| Compound | Case | Method | Remark | Result |
|---|---|---|---|---|
| α-cristobalite SiO2(101) with 4.9 single silanols per nm² | C atom (in C2H8NSi; bonded to 2 H, N and C) of the adsorbed product of the step O-SiH2(NEt2)* → O-SiH2(NHEt)* + CH2=CH2 (earlier: SiH2(NEt2)2 binds at O-H and loses NEt2 as HNEt2), coverage 0.61 per nm² | r2SCAN ΔSCF on r2SCAN+rVV10 geometries | not checked against measurements; the product may have lower forms | core-level C 1s binding-energy shift (relative to C bonded to 2 H, N and C in gaseous SiH2(NEt2)2) 0.52 eV; initial-state part of the C 1s shift (relative to C bonded to 2 H, N and C in gaseous SiH2(NEt2)2) 0.89 eV; final-state (screening) part of the C 1s shift (relative to C bonded to 2 H, N and C in gaseous SiH2(NEt2)2) -0.37 eV |
| am-HfO2 with a surface OH concentration of 6.7 per nm² | C atom (bonded to 3 H and O) of intact adsorbed MeOH, surface coverage 0.84 nm⁻² | r2SCAN ΔSCF on r2SCAN+rVV10 geometries | not checked against measurements; one small patch, and a learned potential made the glass | core-level C 1s binding-energy shift (relative to C bonded to 3 H and O in gaseous MeOH) -1.25 eV; initial-state part of the C 1s shift (relative to C bonded to 3 H and O in gaseous MeOH) 0.26 eV; final-state (screening) part of the C 1s shift (relative to C bonded to 3 H and O in gaseous MeOH) -1.51 eV |
| clean Si(100)-p(2×2) with buckled dimers | C atom (in C2H6N; bonded to 3 H and N; one of 2 alike) of reacted SiH3(NMe2) (split into SiH3 (on Si) and C2H6N (on Si)), surface coverage 0.85 nm⁻² | HSE06 ΔSCF on r2SCAN+rVV10 geometries | not checked against measurements; other products may be lower | core-level C 1s binding-energy shift (relative to C bonded to 3 H and N in gaseous SiH3(NMe2)) -1.02 eV |
| bare NiSi(010), in the setting Pnma, whose b is the shortest axis | C atom (in C2H5; bonded to 3 H and C) of reacted ZnEt2 (split into C2H5Zn (on Ni and Si) and C2H5 (on Si)), coverage 0.44 per nm² | PBEsol ΔSCF on r2SCAN+rVV10 geometries | not checked against measurements; the thin slab distorts; the surface is metastable, as it has a lower form; other products may be lower | core-level C 1s binding-energy shift (relative to C bonded to 3 H and C in gaseous ZnEt2, after adding the adsorbate-free surface's work function) -1.40 eV |